DFT results

Q: What does r2SCAN meta-GGA give for the lanthanum platinum phosphide LaPt$_{2}$P$_{2}$ (I4/mmm, no. 139)?
A: The states at the Fermi level is 0.17 per eV per atom.

Q: What does r2SCAN meta-GGA give for the lanthanum niobium germanide LaNbGe (P4/nmm, no. 129) (remark: metallic, and in good metals electrons carry most of the heat)?
A: The bulk over shear modulus is 1.86, the longitudinal sound speed is 4.22 km/s, the transverse sound speed is 2.36 km/s, the mean sound speed is 2.63 km/s, the Debye temperature is 272 K and the minimum lattice thermal conductivity is 0.60 W/(m K).

Task: estimate the r2SCAN meta-GGA result for the calcium yttrium copper sulfide CaYCuS$_{3}$ (Cmcm, no. 63).
Answer: nearest neighbours (Cu–S) 2.31 Å, nearest neighbours (Y–S) 2.72 Å and nearest neighbours (Ca–S) 2.86 Å

Task: estimate the r2SCAN meta-GGA result for Ho2Co3Ge5 (C2/c).
Answer: energy of formation -0.5 eV/atom

Task: estimate the r2SCAN meta-GGA result for TlH2Cl3 (C2/c).
Answer: r2SCAN gap without the coupling 4.88 eV

Task: estimate the r2SCAN meta-GGA result for tetragonal TbPd2Ge2 (I4/mmm).
Answer: unscreened plasma energy of free electrons 5.51 eV, least unscreened plasma energy over polarisations 4.65 eV, lowest plasmon 14.92 eV, plasmonic quality −ε1/ε2 at 633 nm 0.43, sunlight absorbed by an opaque piece 41 % and daylight through a 10 nm film 46 %

Task: estimate the r²SCAN+rVV10 result for the cesium silver tin bromide CsAgSnBr$_{6}$ (P312, no. 149).
Answer: electron density of states mass 1.2 m_e, effective density of conduction states at 300 K 3.5e+19 per cm³, distance to the next conduction band 2.78 eV, hole mass 10 m_e, hole density of states mass 14 m_e and effective density of valence states at 300 K 1.3e+21 per cm³

Q: What does r²SCAN+U+rVV10 give for VInSbF$_{6}$ (P3, no. 143)?
A: The electron mass (in the ab plane) is 0.78 m_e and the electron mass (along c) is 0.94 m_e.

Task: estimate the r²SCAN+rVV10 result for La$_{4}$RuBi$_{2}$ intermetallic (I4/mmm, no. 139).
Answer: states at the Fermi level per eV per atom of its element (La 5d) 0.89, states at the Fermi level per eV per atom of its element (La 4f) 0.11, states at the Fermi level per eV per atom of its element (Ru 4d) 0.28, states at the Fermi level per eV per atom of its element (Bi 6s) 0.008 and states at the Fermi level per eV per atom of its element (Bi 6p) 0.079

Task: estimate the r²SCAN+rVV10 shifted to the HSE06 gap result for C$_{17}$H$_{16}$O$_{4}$ (P1, no. 1).
Answer: refractive index at 589 nm (at 10° from a) 1.72, refractive index at 589 nm (at 26° from b) 1.77 and refractive index at 589 nm (at 6° from c) 1.92

Task: estimate the r²SCAN+U result for the calcium iron fluoride CaFeF$_{4}$ (C2/c, no. 15).
Answer: magnetisation 0.61 T

Q: What does r2SCAN meta-GGA give for Ag3Ga2Sn2 (P-1)?
A: The electrons per atom (filled shells, Ag 4d) is 9.8, the band centre from the Fermi level (filled shells, Ag 4d) is -5.13 eV, the electrons per atom (filled shells, Ga 4s) is 1.3, the band centre from the Fermi level (filled shells, Ga 4s) is -6.23 eV, the electrons per atom (filled shells, Ga 4p) is 2.2 and the band centre from the Fermi level (filled shells, Ga 4p) is -3.74 eV.

Task: estimate the r2SCAN meta-GGA result for the iridium gallium germanide IrGaGe (F$\bar{4}$3m, no. 216).
Answer: electrons per atom (filled shells, Ir 5d) 8.1, band centre from the Fermi level (filled shells, Ir 5d) -3.03 eV, electrons per atom (filled shells, Ga 4s) 1.2, band centre from the Fermi level (filled shells, Ga 4s) -6.84 eV, electrons per atom (filled shells, Ga 4p) 1.9 and band centre from the Fermi level (filled shells, Ga 4p) -4.43 eV

Q: What does r²SCAN+rVV10 give for C$_{26}$H$_{24}$N$_{6}$O$_{4}$ (P$\bar{1}$, no. 2)?
A: The mean electron mass is 13.00 m_e.

Task: estimate the r²SCAN+rVV10 result for IrLa$_{4}$NSe$_{2}$ (P2/m, no. 10).
Answer: mean Bader basin volume (La) 22.1 Å³, mean Bader basin volume (Ir) 31.4 Å³, mean Bader basin volume (N) 19.1 Å³ and mean Bader basin volume (Se) 32.5 Å³

Task: estimate the r2SCAN meta-GGA result for PtKAtO$_{6}$ (P312, no. 149).
Answer: mean Bader charge (K) 0.90 e, mean Bader charge (Pt) 1.76 e, mean Bader charge (At) 3.07 e and mean Bader charge (O) -0.95 e

Task: estimate the r2SCAN meta-GGA result for neodymium hydroxide sulfate (Nd(SO$_{4}$)(OH)) (P2$_{1}$/c, no. 14).
Answer: bulk over shear modulus 2.41, longitudinal sound speed 5.46 km/s, transverse sound speed 2.82 km/s, mean sound speed 3.16 km/s, Debye temperature 417 K and minimum lattice thermal conductivity 1.2 W/(m K)

Q: What does r2SCAN meta-GGA give for the hafnium zirconium titanium oxide HfZr$_{2}$TiO (P4/mmm, no. 123)?
A: The mean Bader basin volume (Hf) is 24.4 Å³, the mean Bader basin volume (Zr) is 18.5 Å³, the mean Bader basin volume (Ti) is 15.2 Å³ and the mean Bader basin volume (O) is 10.3 Å³.

Q: What does r²SCAN+rVV10 give for NaBaTaS4 (P21/c)?
A: The mean Bader basin volume (Na) is 10.1 Å³, the mean Bader basin volume (Ba) is 26.3 Å³, the mean Bader basin volume (Ta) is 14.3 Å³ and the mean Bader basin volume (S) is 33.4 Å³.

Q: What does r²SCAN+rVV10 give for the rubidium calcium scandium chloride RbCaScCl$_{6}$ (P$\bar{3}$1c, no. 163)?
A: The energy of formation is -2.6 eV/atom.

Q: What does r²SCAN+rVV10 give for the cesium praseodymium dysprosium sulfide Cs$_{3}$Pr$_{2}$DyS$_{6}$ (C2/m, no. 12)?
A: The nearest neighbours (Dy–S) is 2.78 Å, the nearest neighbours (Pr–S) is 2.88 Å and the nearest neighbours (Cs–S) is 3.46 Å.

Task: estimate the HSE06 hybrid DFT result for MgFe2O5 (Cmcm).
Answer: calculated band gap 1.2 eV

Q: What does r2SCAN meta-GGA give for the calcium nickel iridium germanide Ca$_{2}$NiIr$_{4}$Ge$_{3}$ (P$\bar{4}$m2, no. 115)?
A: The mean Bader charge (Ca) is 1.44 e, the mean Bader charge (Ni) is 0.08 e, the mean Bader charge (Ir) is -1.01 e and the mean Bader charge (Ge) is 0.36 e.

Task: estimate the r2SCAN meta-GGA result for CaNF (C2/m, no. 12).
Answer: hole mass (along b) 1.7 m_e and hole mass (along a) 6.0 m_e

Task: estimate the r2SCAN meta-GGA result for the cobalt zinc phosphide Co$_{12}$Zn$_{2}$P$_{7}$ (P$\bar{6}$, no. 174).
Answer: net moment 0.1 μB/atom

Task: estimate the r²SCAN+rVV10 result for C14H10Hg2S2 (P-1).
Answer: electron density of states mass 1.4 m_e, effective density of conduction states at 300 K 4e+19 per cm³, distance to the next conduction band 0.39 eV, hole mass 4.6 m_e, hole density of states mass 6.7 m_e and effective density of valence states at 300 K 4.3e+20 per cm³

Task: estimate the r2SCAN meta-GGA result for the gold rhodium selenide AuRhSe$_{4}$ (C2/m, no. 12).
Answer: states at the Fermi level per eV per atom of its element (Au 5d) 0.027, states at the Fermi level per eV per atom of its element (Rh 4d) 0.084 and states at the Fermi level per eV per atom of its element (Se 4p) 0.11

Q: What does r²SCAN+U give for Fe$_{10}$O$_{9}$F$_{11}$ (Pm, no. 6)?
A: The energy of formation is -2.1 eV/atom.

Q: What does r2SCAN meta-GGA give for the titanium indium hydride Ti$_{3}$InH (Pm$\bar{3}$m, no. 221)?
A: The nearest neighbours (Ti–H) is 2.09 Å and the nearest neighbours (Ti–In) is 2.95 Å.

Q: What does r2SCAN meta-GGA give for Sr$_{8}$Ca$_{3}$ intermetallic (C2/m, no. 12)?
A: The mean Bader charge (Sr) is 0.46 e and the mean Bader charge (Ca) is -1.22 e.

Q: What does r²SCAN+rVV10 give for C9H20N2O4 (Cmc21)?
A: The electron mass (along c) is 9.1 m_e, the electron mass (along b) is 16 m_e and the electron mass (along a) is 29 m_e.

Q: What does r²SCAN+rVV10 give for TiAsTe$_{4}$ (C2/m, no. 12)?
A: The resistivity times mean free path along worst axis is 41.1 ×10⁻¹⁶ Ω m².